Calculated properties

Crystal & Space group & Functional & Result \\
\hline
Ni3GeS5 & P-3m1 & r²SCAN+rVV10 & magnetization M 0.17 μB/atom \\
Zn4Fe11O20 & I41/a & r²SCAN+U & computed minimum direct band gap 0.63 eV \\